Formula & System & Functional & E$_{f}$ [eV per atom] \\
\hline
TiSSe & sheet & PET-OMat-S (machine-learned potential) & -1.21 \\